Simulation summary

compound  symmetry  method  result
PuNa3Sb2Te6  No. 12  r²SCAN+rVV10  m(Pu) 4.97 μB
AlRuCoFe  No. 216  r2SCAN  mean atoms-in-molecules (AIM) charge on Fe 0.43 e; mean atoms-in-molecules (AIM) charge on Co -0.60 e; mean atoms-in-molecules (AIM) charge on Ru -1.75 e; mean atoms-in-molecules (AIM) charge on Al 1.91 e
calcium ferrite-type MgAl2O4  Pnma  r2SCAN  C44 131 GPa; C55 121 GPa; C66 97.5 GPa
SnMo3Nb3Si  No. 146  r2SCAN  ε″ (interband, 0.5 eV) 66; ε″ (interband, 0.75 eV) 61; ε″ (interband, 1 eV) 62; ε″ (interband, 1.25 eV) 49; ε″ (interband, 1.5 eV) 35; ε″ (interband, 2 eV) 34
CsAgYCl5  C2/c  r²SCAN+rVV10 shifted to the HSE06 gap  index of refraction at 589 nm along a principal axis tilted 29° from a 1.72; refractive index at 589 nm at 45° to the c axis 1.76; index of refraction along b at a wavelength of 589 nm 1.76
HfScS3  No. 11  r2SCAN  E_f -1.93 eV per atom
MoZrSi  No. 139  r2SCAN  electronic DOS at the Fermi energy 0.47 per eV per atom
ZrAlBa2S5  No. 36  r²SCAN+rVV10  Ba-5d N(E_F) per eV per Ba atom 0.12; Al-3p N(E_F) per eV per Al atom 0.012; Zr-4d N(E_F) per eV per Zr atom 1.58; S-3p N(E_F) per eV per S atom 0.052